First-principles data

SrV2O6 (C2/m) / r2SCAN / bulk modulus: 35 GPa
ZnBe$_4$Ti (Cmmm) / r2SCAN / formation energy: -0.2 eV/atom
Be$_5$Cu$_4$Mg$_3$ (P1) / r2SCAN / volume: 12 Å³/atom
tetragonal SmPd2As2 (#139) / PBEsol / PBEsol gap of the bands other than f, at the valence in the Hubbard-I limit: 0.0 eV